Simulation summary

PBEsol predicts that a P<sub>S</sub> (q = 0) center (site 2 of 3) in a sheet of AgP<sub>2</sub>VS<sub>6</sub> (periodic cell with 20 atoms) (remark: not the ground state) has a vacuum work function of 5.48 eV.
r²SCAN+SOC predicts that the (100) facet of CaSr<sub>6</sub>Ba<sub>2</sub> (#12) (6.2 Å thick) has a vacuum work function of 2.46 eV.
LDA predicts that the (10-10) facet of Co<sub>3</sub>IrNb<sub>2</sub> (#194) (4.1 Å thick) has a vacuum work function of 4.01 eV.
mBEEF gives the (110) facet of Hf<sub>2</sub>CN (#129) (11.4 Å thick) a vacuum work function of 2.83 eV.
HSE06 gives the (010) facet of Ga<sub>6</sub>CuPd<sub>5</sub> (#65) (13.0 Å thick) a vacuum work function of 4.76 eV.
r²SCAN+D3(BJ) gives a two-dimensional crystal of Ti<sub>2</sub>SiAsTe<sub>2</sub> (#115) (1-layer-thick film) a vacuum work function of 4.78 eV.
When Mn (I-43m) is measured, the work function is 4 eV. r²SCAN predicts that the (010) facet of elemental manganese (Mn) (#63) (13.7 Å thick) has a vacuum work function of 4.71 eV.
LDA predicts that the (100) facet of Nb<sub>3</sub>Si<sub>2</sub> (#127) (16.8 Å thick) has a vacuum work function of 4.53 eV.
PBEsol predicts that the (100) facet of Ir<sub>2</sub>CaSiGe (#129) (6.2 Å thick) has a vacuum work function of 4.20 eV.
rMS-RPBEl predicts that the (0001) facet of V<sub>3</sub>C<sub>2</sub> (#167) (9.1 Å thick) has a vacuum work function of 4.95 eV.
N12 predicts that the (110) facet of RhYSb (#216) (6.9 Å thick) has a vacuum work function of 3.21 eV.
r²SCAN+SOC predicts that the (010) facet of MoTa<sub>2</sub>HfC<sub>4</sub> (#12) (4.7 Å thick) has a vacuum work function of 4.05 eV.
HISS predicts that the (110) surface of YScAuAg (F-43m) (9.8 Å film) has a vacuum work function of 3.56 eV.
vdW-DF2 predicts that a (101)-oriented film of IrNb (about 9 Å thick, with tantalum in place of the outermost niobium) has a vacuum work function of 4.42 eV.
r²SCAN gives the (010) facet of Co<sub>5</sub>Cr (#38) (3.7 Å thick) (remark: doubtful) a vacuum work function of 4.51 eV.
PBEsol predicts that the (001) surface of FePt2Ni6 (C2/m) (21.6 Å film) has a vacuum work function of 5.05 eV.
HSE06 predicts that a (11-20)-oriented film of Ag<sub>3</sub>Pt (slab thickness ca. 8 Å, Miller indices {110} in the underlying cubic lattice, Mg substitution at the outermost Ag positions) has a vacuum work function of 3.56 eV.
PBEsol predicts that a (001)-oriented film of germanium(IV) oxide (GeO<sub>2</sub>) (about 10 Å thick, with tellurium in place of the outermost oxygen) (remark: doubtful) has a vacuum work function of 5.38 eV.
PBEsol predicts that the (100) facet of NiLaGe (#129) (6.3 Å thick) has a vacuum work function of 2.77 eV.
HSE03 predicts that the (110) facet of NiRh<sub>8</sub> (#139) (5.6 Å thick) has a vacuum work function of 4.92 eV.
LDA gives the (100) surface of VNi3 (Pmmn) (4.0 Å film) a vacuum work function of 5.15 eV.
r²SCAN predicts that the (001) surface of BaY3Ru (Pmma) (6.6 Å film) has a vacuum work function of 2.65 eV.
N12 predicts that the (110) facet of Nb<sub>2</sub>Ti<sub>2</sub>CN<sub>3</sub> (#99) (10.8 Å thick) has a vacuum work function of 2.98 eV.
HSE06 gives the (010) facet of Al<sub>3</sub>Cu<sub>7</sub>Ag<sub>2</sub> (#44) (16.6 Å thick) a vacuum work function of 4.37 eV.
HSE12 gives a (001)-oriented film of SnTiZr (roughly 8 angstroms thick, using the ordered phase's crystallographic axes) (remark: doubtful: this k-mesh is coarse for a metal) a vacuum work function of 3.22 eV.
PBEsol predicts that a (10-10)-oriented film of Zn<sub>3</sub>NiZr<sub>2</sub> (approximately 9 Å thick, indexed in the ordered unit cell, with Hg on the outermost Zn sites) has a vacuum work function of 3.94 eV.
When V2O3 (R-3c) is measured, the work function is 4.9 eV (photoemission spectroscopy). r²SCAN predicts that the (11-20) facet of corundum-type divanadium trioxide (#167) (7.2 Å thick) (remark: doubtful: the cells may be in different spin or electronic states, so their differences needn't come from the stated change) has a vacuum work function of 4.31 eV.
HLE17 gives a (10-10) film of CsMo3Te3 (about 9 Å thick) a vacuum work function of 3.92 eV.
PBEsol predicts that a (100)-oriented film of Sc<sub>3</sub>SiN (approximately 9 Å thick, indexed in the ordered unit cell, with Lu on the outermost Sc sites) has a vacuum work function of 2.81 eV.
rMS-RPBEl gives the (001) facet of CuPt<sub>2</sub> (#63) (9.7 Å thick) a vacuum work function of 5.27 eV.
N12 predicts that the (11-20) facet of Ni<sub>2</sub>LaMgP<sub>2</sub> (#164) (7.9 Å thick) has a vacuum work function of 3.36 eV.
PBEsol gives the (11-20) facet of Pd<sub>3</sub>Pt (#187) (5.5 Å thick) a vacuum work function of 5.26 eV.